Task: estimate the MS2 result for PbSn (space group F-43m).
Answer: density of states within about 0.2 eV of the Fermi energy 0.178 states/eV per atom and average vF 8.066 10⁵ m/s

Task: estimate the PBEsol result for CeLi2P2 (space group P4/nmm).
Answer: mean atomic volume 16 Å3/atom

Task: estimate the PBEsol result for CoFe (space group P-6m2).
Answer: density of states within about 0.2 eV of the Fermi energy 1.697 states/eV per atom, average vF 2.593 10⁵ m/s, polarization-averaged intraband plasma energy 6.205 eV, Drude plasma frequency for light polarized in the basal plane 6.322 eV, Drude ħω_p (c-axis component) 5.963 eV and direction-averaged ρλ 4.155 10⁻¹⁶ Ω m²

Q: What does PW91 give for SiTa (space group I4̄m2)?
A: The mean atomic volume is 17 Å3/atom.

Q: What does PET-MAD-S 1.6 (machine-learned potential) give for In₃Ga₂AlAs₆ (space group P3m1)?
A: The mean atomic volume is 26 Å3/atom.

Q: What does PBEsol give for ScZnInO₄ (space group R3m) (+1.5% biaxial strain in the (11-20) plane)?
A: The mean atomic volume is 13 Å3/atom.

Task: estimate the PBEsol result for Y₂RhZn (space group P4/mmm) (-1.5% biaxial strain in the (001) plane) (remark: doubtful).
Answer: average vF 3.741 10⁵ m/s

Task: estimate the rev-vdW-DF2 result for AlCo (space group Pm3̄m) (on the lattice of HfCo).
Answer: density of states within about 0.2 eV of the Fermi energy 0.704 states/eV per atom, average vF 2.793 10⁵ m/s, degree of spin polarisation around EF 40.19 % and maximum site-projected spin moment 0.212 Bohr magnetons

Q: What does PET-OMAD-S (machine-learned potential) give for InB₂N₃ (space group Cmc2₁) (-0.75% biaxial strain in the (100) plane)?
A: The E_strain is 2.090 meV/atom and the avg. in-plane stress (+ = tension) is -5.439 GPa.

Q: What does PBE give for Pb2GeS3 (space group P-3m1)?
A: The E_form is -0.4 eV atom⁻¹.

Task: estimate the PBE result for KCaCO₃F (space group P6̄m2).
Answer: lowest optical-branch frequency at the BZ center (negative for an imaginary mode) 77.00 cm-1, one-third of the trace of the high-frequency dielectric tensor 2.393, directionally averaged long-wavelength refractive index 1.547 and Δn (ne − no) -0.128

Q: What does PBEsol give for RbAgO (space group P4/nmm) (remark: doubtful)?
A: The one-third of the trace of the high-frequency dielectric tensor is 5.767 and the directionally averaged long-wavelength refractive index is 2.401.